Crystal & Symmetry & Theory & Shear sound speed (polycrystalline) [km/s] & θ$_D$ from the mean sound velocity [K] \\
\hline
NbMo2B6 & R-3m & PET-OMAD-S (machine-learned potential) & 4.793 & 767.3 \\